Computed values

[PBEsol on HSE06 geometries] diamond cubic Si, (Pt_Si–O_i) defect complex, charge -1, spin 1/2, about Cs symmetry, nucleus: Si with 4 Si at 2.33 to 2.37 Å, 3.99 Å from the atom with the most spin, mean of 2 alike (remark: not a gapped ground state in this method; sensitive to the k-mesh; rough, as it's sensitive to the k-mesh; the isotropic part lacks core polarization): ²⁹Si a_iso = -7.21 MHz, ²⁹Si dipolar hyperfine coupling T (A∥ = a_iso + 2T) = -2.04 MHz